First-principles data

- hydroxylated (101) face of α-cristobalite SiO2 with 4.9 OH nm⁻² present as single silanols, band of the antisymmetric N-C stretch of CH3 bonded to N (mixed with the rock of CH3 bonded to N; 3 modes per cell) at the reacting site after the step Hf-O-H* + Zr(NMe2)4 → Hf-O-Zr(NMe2)3* + HNMe2 (earlier: HfCl4 binds at O-H and loses Cl as HCl, then H2O replaces the grafted group's Cl with OH, releasing HCl (three times)), 1.6 nm² supercell: r²SCAN+rVV10 (remark: such values missed their lab check in r2SCAN+rVV10; the product may have lower forms) intensity-weighted band center in the harmonic approximation 1163 1/cm